Calculated properties

## Si–N bond-breaking reaction of Si(OH)3-NHSi(OH)3 (a cluster representing silicon nitride) with HF and H3PO4 in water, associative reaction path, 1 M etchant as a preformed complex, 3 added explicit waters
PBE0-D3(BJ)/SMD//B3LYP-D4 results
remark: this method missed its lab check; the change with temperature is unreliable; rough, as its top isn't a saddle; ωB97M-V's Si-N barriers are far below those from measured etch rates
log10 of the Eyring rate per bond in s⁻¹ (80 °C, 1 mol/L of preassociated etchant): 7.3
log10 of the Eyring rate per bond in s⁻¹ (160 °C, 1 mol/L of preassociated etchant): 6.1

## aqueous cleavage of the Si-Cl bond of Si(SiH3)3-Cl (a cluster model of silicon after a halogen's etch) by HO2⁻ (keeping its O-O bond), plus 3 explicit H2O, etchant conc. 1 M, proceeding associatively
r2SCAN-D4/SMD//B3LYP-D4 results
remark: this method missed its lab check; the change with temperature is unreliable; rough, as its top isn't a saddle
log10 of the Eyring rate per bond in s⁻¹ (80 °C, 1 mol/L of etchant): 9.0

## splitting of Si(OH)3–CH3 (a cluster mimicking low-k organosilica) at the Si–C bond by OH⁻ under aqueous conditions, plus 2 explicit H2O, etchant conc. 1 M, proceeding associatively
LC-ωPBE-D3(BJ)/SMD//B3LYP-D4 results
remark: this method missed its lab check; the change with temperature is unreliable; B3LYP-D4 and ωB97M-V disagree, so the saddle may be misplaced
log10 of the Eyring rate per bond in s⁻¹ (80 °C, 1 mol/L of etchant): -7.8

## In-As bond breaking by OH⁻(aq) in InAs modeled as an In(OH)2(H2O)-AsH2 cluster, 1 M etchant, +2 explicit H2O, hydrolytic cleavage
LC-ωPBE-D3(BJ)/SMD//B3LYP-D4 results
remark: this method missed its lab check; the change with temperature is unreliable; the metal has fewer neighbors than in many solids, so may react far more easily than its film; the metal may hold too few waters; ωB97M-V's barriers on metals are below measured ones
log10 of the Eyring rate per bond in s⁻¹ (80 °C, 1 mol/L of etchant): -3.3

## aqueous GaCl2(H2O)-NH2 + HF reaction (Ga–N cleavage, GaN cluster model), with 3 extra explicit water molecules and 1 M etchant, route where the new group first attaches to the metal
PBE0-D3(BJ)/SMD//B3LYP-D4 results
remark: this method missed its lab check; the change with temperature is unreliable; the metal has fewer neighbors than in many solids, so may react far more easily than its film; the metal may hold too few waters; ωB97M-V's barriers on metals are below measured ones
log10 of the Eyring rate per bond in s⁻¹ (80 °C, 1 mol/L of etchant): 5.1

## aqueous cleavage of the B-O bond of B(OH)F-OSi(OH)3 (a cluster model of borosilicate glass) by HO2⁻ (keeping its O-O bond), plus 3 explicit H2O, etchant conc. 1 M, proceeding associatively
PBE0-D3(BJ)/SMD//B3LYP-D4 results
remark: this method missed its lab check; the change with temperature is unreliable
log10 of the Eyring rate per bond in s⁻¹ (80 °C, 1 mol/L of etchant): 0.8

## HF-assisted oxidation by H2O2 in water of the Ge-Si bond in a GeH(SiH3)2-SiH3 cluster representing SiGe, 1 mol dm⁻³ preassociated etchant, 3 further water molecules treated explicitly, oxidation in more than one elementary step
ωB97M-V/C-PCM//B3LYP-D4 results
remark: this method missed its lab check; the change with temperature is unreliable; ωB97M-V's barriers for Ge and SiGe are far above those from measured etch rates
log10 of the Eyring rate per bond in s⁻¹ (80 °C, 1 mol/L of preassociated etchant): -8.7

## oxidation of the Si-Si bond of Si(OH)-Si by ClO⁻ in water, at a corner of a ten-atom silicon cage capped with H as on a (111) face (cluster model), +3 explicit H2O, 1 M etchant, 1-step oxidation
LC-ωPBE-D3(BJ)/SMD//B3LYP-D4 results
remark: this method missed its lab check; the change with temperature is unreliable; only the oxidant's O transfer was searched, and its Cl transfer may be much faster
log10 of the Eyring rate per bond in s⁻¹ (80 °C, 1 mol/L of etchant): 4.1

## hydrolysis of the Si–N bond in the silicon nitride cluster model SiF3-N(SiH3)2 by water in aqueous solution, extra explicit H2O: 2, medium: pure water, mechanism: associative
ωB97M-V/C-PCM//B3LYP-D4 results
remark: this method missed its lab check; the change with temperature is unreliable; ωB97M-V's Si-N barriers are far below those from measured etch rates
log10 of the Eyring rate per bond in s⁻¹ (80 °C, in pure water): 4.5
log10 of the Eyring rate per bond in s⁻¹ (160 °C, in pure water): 4.2

## F⁻-induced scission of the Si-Br bond of the halogen-etched Si model cluster Si(SiH3)3-Br in water, plus 2 explicit H2O, etchant conc. 1 M, proceeding associatively
ωB97M-V/C-PCM//B3LYP-D4 results
remark: this method missed its lab check; the change with temperature is unreliable; rough, as its top isn't a saddle
log10 of the Eyring rate per bond in s⁻¹ (80 °C, 1 mol/L of etchant): 7.2

## Ge-H bond cleavage of cluster GeH(SiH3)2-H (SiGe model) by OH⁻(aq) with N(CH3)4⁺(aq), 3 more waters included explicitly, 1 mol dm⁻³ etchant with its components already associated, proceeds directly with no adduct
PBE0-D3(BJ)/SMD//B3LYP-D4 results
remark: this method missed its lab check; the change with temperature is unreliable; rough, as its top isn't a saddle; ωB97M-V's barriers for Ge and SiGe are far above those from measured etch rates
log10 of the Eyring rate per bond in s⁻¹ (80 °C, 1 mol/L of preassociated etchant): -7.8

## the aqueous oxidation of the Ge-Si bond of GeH(SiH3)(OH)-SiH3 (a cluster model of SiGe) by peracetic acid with HF, 3 further explicit waters, etchant at 1 mol/L, its parts already together, multistep oxidation
PBE0-D3(BJ)/SMD//B3LYP-D4 results
remark: this method missed its lab check; the change with temperature is unreliable; ωB97M-V's barriers for Ge and SiGe are far above those from measured etch rates
log10 of the Eyring rate per bond in s⁻¹ (80 °C, 1 mol/L of preassociated etchant): 1.4

## hydrolysis of the Si-Si bond in SiH(SiH3)2-SiH3 (a cluster model of silicon) in aqueous solution, model with 4 extra explicit waters, reacting directly in pure water without forming an adduct
r2SCAN-D4/SMD//B3LYP-D4 results
remark: this method missed its lab check; the change with temperature is unreliable
log10 of the Eyring rate per bond in s⁻¹ (80 °C, in pure water): -9.4
log10 of the Eyring rate per bond in s⁻¹ (160 °C, in pure water): -6.9

## the aqueous cleavage of the Ti-O bond of Ti(OH)3-OTi(OH)3 (a cluster model of TiO2) by HF, 6 further explicit waters, etchant at 1 mol/L, a path on which the metal first binds the new group
r2SCAN-D4/SMD//B3LYP-D4 results
remark: this method missed its lab check; the change with temperature is unreliable; the metal has fewer neighbors than in many solids, so may react far more easily than its film; the metal may hold too few waters; ωB97M-V's barriers on metals are below measured ones; forms with a further bridge, which can be much lower, were left out
log10 of the Eyring rate per bond in s⁻¹ (80 °C, 1 mol/L of etchant): 5.9

## SiF3-OSiH3 + NH2OH(aq) (Si–O cleavage, attack via the etchant's O, SiO2 cluster model), plus 3 explicit H2O, etchant conc. 1 M, proceeding associatively
r2SCAN-D4/SMD//B3LYP-D4 results
remark: this method missed its lab check; the change with temperature is unreliable
log10 of the Eyring rate per bond in s⁻¹ (80 °C, 1 mol/L of etchant): 7.3

## aqueous cleavage of the Si-N bond of Si(OH)2F-NHSiH3 (a cluster model of silicon nitride) by the HO2⁻ anion with its O-O bond intact, plus 3 explicit H2O, etchant conc. 1 M, proceeding associatively
PBE0-D3(BJ)/SMD//B3LYP-D4 results
remark: this method missed its lab check; the change with temperature is unreliable; ωB97M-V's Si-N barriers are far below those from measured etch rates
log10 of the Eyring rate per bond in s⁻¹ (80 °C, 1 mol/L of etchant): 5.8

## aqueous Zr(OH)3-OZr(OH)3 + H3PO4 reaction (Zr–O cleavage, ZrO2 cluster model), 1 further explicit water, [etchant] = 1 M, path with the metal binding the incoming group first
LC-ωPBE-D3(BJ)/SMD//B3LYP-D4 results
remark: this method missed its lab check; the change with temperature is unreliable; the metal has fewer neighbors than in many solids, so may react far more easily than its film; the metal may hold too few waters; ωB97M-V's barriers on metals are below measured ones; forms with a further bridge, which can be much lower, were left out
log10 of the Eyring rate per bond in s⁻¹ (80 °C, 1 mol/L of etchant): 4.7
log10 of the Eyring rate per bond in s⁻¹ (160 °C, 1 mol/L of etchant): 5.8

## the aqueous cleavage of the In-O bond of In(OH)2(H2O)-OSi(OH)3 (a cluster model of a silicate of In) by HF, 3 further explicit waters, etchant at 1 mol/L, a path on which the metal first binds the new group
PBE0-D3(BJ)/SMD//B3LYP-D4 results
remark: this method missed its lab check; the change with temperature is unreliable; the metal has fewer neighbors than in many solids, so may react far more easily than its film; the metal may hold too few waters; ωB97M-V's barriers on metals are below measured ones; forms with a further bridge, which can be much lower, were left out
log10 of the Eyring rate per bond in s⁻¹ (80 °C, 1 mol/L of etchant): 7.5

## splitting of the Si–N linkage of Si(NHSiH3)(OH)2-NHSiH3 (a molecular model of silicon nitride) by a pair of HF molecules in aqueous media, associative reaction path, 1 M etchant as a preformed complex, 3 added explicit waters
ωB97M-V/C-PCM//B3LYP-D4 results
remark: this method missed its lab check; the change with temperature is unreliable; ωB97M-V's Si-N barriers are far below those from measured etch rates
log10 of the Eyring rate per bond in s⁻¹ (80 °C, 1 mol/L of preassociated etchant): 4.8

## Ge–Ge bond-breaking reaction of NH4⁺/HF2⁻ with GeH(OH)2-GeH3, a cluster model for germanium, in water, associative reaction path, 1 M etchant as a preformed complex, 3 added explicit waters
PBE0-D3(BJ)/SMD//B3LYP-D4 results
remark: this method missed its lab check; the change with temperature is unreliable; ωB97M-V's barriers for Ge and SiGe are far above those from measured etch rates
log10 of the Eyring rate per bond in s⁻¹ (80 °C, 1 mol/L of preassociated etchant): -8.2

## Si-Ge bond oxidation in an aqueous medium with ClO⁻ as the oxidant (SiGe represented by a SiH(OH)2-GeH3 cluster), explicit solvation by 3 extra waters, 1 molar etchant, oxidation in more than one elementary step
PBE0-D3(BJ)/SMD//B3LYP-D4 results
remark: this method missed its lab check; the change with temperature is unreliable; only the oxidant's O transfer was searched, and its Cl transfer may be much faster; ωB97M-V's barriers for Ge and SiGe are far above those from measured etch rates
log10 of the Eyring rate per bond in s⁻¹ (80 °C, 1 mol/L of etchant): 5.8

## reaction in which aqueous H2O2 retains its O–O bond while splitting the Hf–N bond of a HfF3-NH2 cluster mimicking an oxidized hafnium nitride surface, with 3 extra explicit water molecules and 1 M etchant, route where the new group first attaches to the metal
LC-ωPBE-D3(BJ)/SMD//B3LYP-D4 results
remark: this method missed its lab check; the change with temperature is unreliable; the metal has fewer neighbors than in many solids, so may react far more easily than its film; the metal may hold too few waters; ωB97M-V's barriers on metals are below measured ones
log10 of the Eyring rate per bond in s⁻¹ (80 °C, 1 mol/L of etchant): 5.4

## SiH(OH)2-GeH3 + NH4⁺/F⁻ (aqueous Si–Ge cleavage, SiGe cluster model), associative reaction path, 1 M etchant as a preformed complex, 3 added explicit waters
LC-ωPBE-D3(BJ)/SMD//B3LYP-D4 results
remark: this method missed its lab check; the change with temperature is unreliable; ωB97M-V's barriers for Ge and SiGe are far above those from measured etch rates
log10 of the Eyring rate per bond in s⁻¹ (80 °C, 1 mol/L of preassociated etchant): 3.5

## the aqueous cleavage of the Si-N bond of SiF3-N(SiH3)2 (a cluster model of silicon nitride) by HF, 6 further explicit waters, etchant at 1 mol/L, associative path
PBE0-D3(BJ)/SMD//B3LYP-D4 results
remark: this method missed its lab check; the change with temperature is unreliable; ωB97M-V's Si-N barriers are far below those from measured etch rates
log10 of the Eyring rate per bond in s⁻¹ (80 °C, 1 mol/L of etchant): 6.4

## Si–Si acid hydrolysis of Si(SiH3)3-SiH3 (silicon cluster model, aqueous, with H3O⁺), dissociative route in 1 M etchant with 3 extra explicit solvent waters
ωB97M-V/C-PCM//B3LYP-D4 results
remark: this method missed its lab check; the change with temperature is unreliable; probably too high, as the hydronium must stay beside the bond
log10 of the Eyring rate per bond in s⁻¹ (80 °C, 1 mol/L of etchant): -19.3
log10 of the Eyring rate per bond in s⁻¹ (160 °C, 1 mol/L of etchant): -14.9

## acidic Al–N hydrolysis (cluster: Al(OH)2(H2O)-NH2, model for: AlN, etchant: aq. H3O⁺), 1 M etchant, +3 explicit H2O, hydrolytic cleavage
ωB97M-V/C-PCM//B3LYP-D4 results
remark: this method missed its lab check; the change with temperature is unreliable; the metal has fewer neighbors than in many solids, so may react far more easily than its film; the metal may hold too few waters; ωB97M-V's barriers on metals are below measured ones
log10 of the Eyring rate per bond in s⁻¹ (80 °C, 1 mol/L of etchant): 7.4
log10 of the Eyring rate per bond in s⁻¹ (160 °C, 1 mol/L of etchant): 6.9

## Al–N bond cleavage in AlCl2(H2O)-NHAl(OH)2(H2O) (a cluster model of AlN) by HF together with H3O⁺ in aqueous solution, route starting with metal binding of the new group, in 1 M pre-associated etchant with 3 extra explicit solvent waters
PBE0-D3(BJ)/SMD//B3LYP-D4 results
remark: this method missed its lab check; the change with temperature is unreliable; the metal has fewer neighbors than in many solids, so may react far more easily than its film; the metal may hold too few waters; ωB97M-V's barriers on metals are below measured ones; forms with a further bridge, which can be much lower, were left out
log10 of the Eyring rate per bond in s⁻¹ (80 °C, 1 mol/L of preassociated etchant): 5.0

## the aqueous cleavage of the Si-C bond of SiF3-CH2F (a cluster model of a low-k film, as made or after a plasma) by HF, 3 further explicit waters, etchant at 1 mol/L, associative path
r2SCAN-D4/SMD//B3LYP-D4 results
remark: this method missed its lab check; the change with temperature is unreliable
log10 of the Eyring rate per bond in s⁻¹ (80 °C, 1 mol/L of etchant): -4.7

## Si-O bond breaking by H2F3⁻(aq) in SiO2 modeled as a Si(OSiH3)3-OSiH3 cluster, plus 3 explicit H2O, etchant conc. 1 M, proceeding associatively
ωB97M-V/C-PCM//B3LYP-D4 results
remark: this method missed its lab check; the change with temperature is unreliable
log10 of the Eyring rate per bond in s⁻¹ (80 °C, 1 mol/L of etchant): 1.5

## the aqueous cleavage of the Si-N bond of Si(NHSiH3)2(OH)-NHSiH3 (a cluster model of silicon nitride) by H2O2 (keeping its O-O bond), 3 further explicit waters, etchant at 1 mol/L, associative path
ωB97M-V/C-PCM//B3LYP-D4 results
remark: this method missed its lab check; the change with temperature is unreliable; ωB97M-V's Si-N barriers are far below those from measured etch rates
log10 of the Eyring rate per bond in s⁻¹ (80 °C, 1 mol/L of etchant): -3.2

## breaking of the Si-C bond by H2O attack on SiF3-CH3 (a molecular model of low-k organosilicate) in aqueous media, A-type (associative) path, +1 explicit H2O, neat water
PBE0-D3(BJ)/SMD//B3LYP-D4 results
remark: this method missed its lab check; the change with temperature is unreliable
log10 of the Eyring rate per bond in s⁻¹ (80 °C, in pure water): -11.8
log10 of the Eyring rate per bond in s⁻¹ (160 °C, in pure water): -8.7

## scission of the Si-N bond of Si(NH2)2(OH)-NHSiH3 (a Si3N4 model cluster) by OH⁻ in aqueous solution, plus 4 explicit H2O, etchant conc. 1 M, proceeding associatively
ωB97M-V/C-PCM//B3LYP-D4 results
remark: this method missed its lab check; the change with temperature is unreliable; ωB97M-V's Si-N barriers are far below those from measured etch rates
log10 of the Eyring rate per bond in s⁻¹ (80 °C, 1 mol/L of etchant): 2.4